Simulation summary

Within GGA-PBEsol, CuNi6Fe5 (Cmmm) is found to have a magnetization M of 1.37 μB/atom. A sheet of Bi2SSe2 (R3m) (1 layer) was studied in r2SCAN+D3(BJ), where its conduction-band effective mass equals 0.14 m₀.